Calculated properties

At the r²SCAN level, Br on O's site in monoclinic HfO2 (P21/c) (on the O site with 3 Hf neighbours at a mean 2.08 Å, net spin 0 μB at charge +5 and 1 μB at charge +4) (remark: it has rearranged away from the named sites; one charge is never the lowest (negative U); an unsure charge correction; one charge would lose its carrier to a band; such energies were too low in their lab check) shows a vertical emission energy for recombination of a conduction band electron with the defect in charge state +5 of 3.23 eV.